Calculated properties

| formula | space group | system | method | computed band gap [eV] |
|---|---|---|---|---|
| AlKSeTe | I2₁2₁2₁, no. 24 | on the lattice of AgAlSeTe | HSE06 | 3.0 |
| strontium cadmium oxide (Sr₂CdO₃) | Immm, no. 71 | - | GGA-PBEsol | 0.8 |